Simulation summary

At the DFT-HSE06 level, C(i) in α-quartz SiO2 [P3_221] (μ_tot(q = 0) = 0 μB, μ_tot(q = -1) = 1 μB) (remark: such values missed their lab check) shows a relaxation energy (charge 0, from the geometry of charge -1) of 2.21 eV and a relaxation energy (charge -1, from the geometry of charge 0) of 1.68 eV. At the HISS level, the (La(Hf) + H(i)) complex in m-HfO2 (overall spin moment 1 μB when the defect charge is -1, 0 μB when it is -2, metastable arrangement when it is -1) (remark: one charge is never the lowest (negative U); such values missed their lab check) shows a relaxation energy (charge -1, from the geometry of charge -2) of 1.81 eV, a Huang Rhys factor (charge -1, from the geometry of charge -2) of 64, an effective phonon energy (charge -1, along the -1/-2 configuration coordinate) of 25 meV, a relaxation energy (charge -2, from the geometry of charge -1) of 2.19 eV, a Huang Rhys factor (charge -2, from the geometry of charge -1) of 66 and an effective phonon energy (charge -2, along the -1/-2 configuration coordinate) of 31 meV. At the DFT-HSE06 level, Cr(Si) in β-Si3N4 [P6_3/m] (μ_tot(q = -1) = 3 μB, μ_tot(q = -2) = 4 μB) (remark: such values missed their lab check) shows a relaxation energy (charge -1, from the geometry of charge -2) of 0.78 eV, a Huang Rhys factor (charge -1, from the geometry of charge -2) of 11, an effective phonon energy (charge -1, along the -1/-2 configuration coordinate) of 58 meV, a relaxation energy (charge -2, from the geometry of charge -1) of 0.75 eV, a Huang Rhys factor (charge -2, from the geometry of charge -1) of 11 and an effective phonon energy (charge -2, along the -1/-2 configuration coordinate) of 55 meV. At the DFT-HSE06 level, B on Si's site in 4H-SiC [P63mc] (on the hexagonal site of Si, net spin 1 μB at charge 0 and 0 μB at charge -1) (remark: such values missed their lab check) shows a relaxation energy (charge 0, from the geometry of charge -1) of 0.23 eV, a Huang Rhys factor (charge 0, from the geometry of charge -1) of 4.2, an effective phonon energy (charge 0, along the 0/-1 configuration coordinate) of 42 meV, a relaxation energy (charge -1, from the geometry of charge 0) of 1.18 eV, a Huang Rhys factor (charge -1, from the geometry of charge 0) of 15 and an effective phonon energy (charge -1, along the 0/-1 configuration coordinate) of 77 meV. According to HISS, Sc on Ga's site next to a vacancy of N in wurtzite GaN [P63mc] (net spin 0 μB at charge +3 and 1 μB at charge +2, in a metastable form at charge +3) (remark: the pair isn't bound at some charges; such values missed their lab check) has a relaxation energy (charge +3, from the geometry of charge +2) of 0.77 eV, a Huang Rhys factor (charge +3, from the geometry of charge +2) of 30, an effective phonon energy (charge +3, along the +3/+2 configuration coordinate) of 22 meV, a relaxation energy (charge +2, from the geometry of charge +3) of 0.82 eV, a Huang Rhys factor (charge +2, from the geometry of charge +3) of 30 and an effective phonon energy (charge +2, along the +3/+2 configuration coordinate) of 24 meV. According to DFT-HSE06, V(Si) in Si (μ_tot(q = +2) = 0 μB, μ_tot(q = +1) = 1 μB) (remark: may be wrong, to judge by measurements; such values missed their lab check) has a relaxation energy (charge +2, from the geometry of charge +1) of 0.13 eV, a Huang Rhys factor (charge +2, from the geometry of charge +1) of 7.3, an effective phonon energy (charge +2, along the +2/+1 configuration coordinate) of 17 meV, a relaxation energy (charge +1, from the geometry of charge +2) of 0.12 eV, a Huang Rhys factor (charge +1, from the geometry of charge +2) of 7.2 and an effective phonon energy (charge +1, along the +2/+1 configuration coordinate) of 16 meV. According to DD-r²SCAN, Au(i) in alpha-Al2O3 [R-3c] (overall spin moment 0 μB when the defect charge is +3, 1 μB when it is +2, metastable arrangement when it is +2) (remark: the same atoms are lower as another defect; such values missed their lab check) has a relaxation energy (charge +3, from the geometry of charge +2) of 1.30 eV and a relaxation energy (charge +2, from the geometry of charge +3) of 2.75 eV.